Computed values

When gaseous Nb(tBu)F4 (name: (tert-butyl)tetrafluoroniobium) is calculated with ωB97M-V//ωB97X-D3(BJ), the niobium 4d content of the orbital containing the added electron in the relaxed negative ion is 76 %, the fluorine 2p content of the orbital containing the added electron in the relaxed negative ion is 15 %, the excess-electron orbital weight outside the occupied free-atom shells (relaxed anion) is 7 % and the root-mean-square orbital radius r_rms of the excess electron (relaxed anion) is 1.3 Å.